When Ni3AgN (space group Pm-3m) (+1.5% biaxial strain in the (001) plane) is calculated with DFT (LDA), the density of states within about 0.2 eV of the Fermi energy is 1.026 states/eV per atom, the largest atomic spin magnetic moment is 0.000 μB, the E(ε) − E(0) is 5.555 meV/atom and the half-trace of the in-plane stress tensor (compression negative) is 5.638 GPa.
When orthorhombic ZnGeN2 (+2% uniaxial strain along [100], other dimensions held) is calculated with DFT-HSE06, the calculated band-gap energy is 3.16 eV. Measurements on unstrained ZnGeN2 (Pna21) find a band gap of 3.2 eV.
We ran r2SCANh on AcCuSO6 (space group P312) and found that its net magnetization is 0.22 μB/atom.
When GaAlAs2 (space group P3m1) (+1% biaxial strain in the (0001) plane) is calculated with DFT-PBEsol, the E(ε) − E(0) is 2.156 meV/atom and the half-trace of the in-plane stress tensor (compression negative) is 1.573 GPa.